Calculated properties

crystal & symmetry & system & functional & result & measured \\
\hline
PbPSe3 & P21/c & - & GGA-PBEsol & calculated widest DOS gap near the Fermi level E$_F$ 1.567 eV; calculated energy separation between the highest filled and lowest empty states 1.567 eV & band gap 1.88 eV \\
ilmenite-type NaNbO$_3$(10$\bar{1}$1) & - & 17.9 Å thick & r²SCAN & electron affinity (EA) 2.6 eV & - \\
BaGeO3 & P212121 & - & GGA-PBEsol & cell parameter a 4.574 Å; b 5.708 Å; lattice parameter c 12.86 Å; volumetric mass density 5.102 g/cm³; average nearest-neighbor distance 1.924 Å; average distance d$_{avg}$ from Ge to the 4 nearest atoms 1.773 Å & BaGeO3 (hexagonal): density 4.73 g/cm³ \\
Cu$_2$ZnSiSe$_4$ & #82 & neutral copper-on-silicon antisite ($\mathrm{Cu_{Si}}$), 32-site supercell & GGA-PBEsol & average outward breathing displacement of the defect's nearest neighbours 0.024 Å; maximum host-atom displacement Δr$_{max}$ 0.096 Å & - \\